Q: What does r2SCAN give for intermetallic LaPd<sub>4</sub>ZnAl<sub>2</sub> in R-3m?
A: The ε<sub>2</sub>^inter(3 eV) is 6.8 and the ε<sub>2</sub>^inter(5 eV) is 6.1.